Simulation summary

Within r²SCAN, P in place of Ni at the Pnma-NiSi(010)/TaN(0001) coincidence interface, the latter Ta-terminated and WC-type (substituting for Ni 0.8 Å from the interface plane, one solute atom per 1.42 nm², matched at 5:19 surface cells, rotated by 7.4°, TaN strained by 3.5% and -3%) (remark: not checked against measurements; an idealized interface, with no sites tried inside the TaN) is found to have a segregation energy from a substitutional site in bulk NiSi (negative if bound) of -1.93 eV. Within RPBE+D4, Sb on the Si site at the Pnma NiSi(010)/bilayer graphene coincidence interface (one solute atom per 1.13 nm², matched at 4:21 surface cells, rotated by 12.6°, graphene strained by 2.4% and 1%) (remark: not checked against measurements; an idealized interface, with no sites tried inside the graphene) is found to have a segregation energy from a substitutional site in bulk NiSi (negative if bound) (most stable site) of -2.40 eV. Within RPBE, Co substitution for Si at the (011) TB in MnP-type NiSi (one solute atom per 0.66 nm²) (remark: not checked against measurements) is found to have a segregation energy from a substitutional site in bulk NiSi (negative if bound) (most stable site) of 0.12 eV.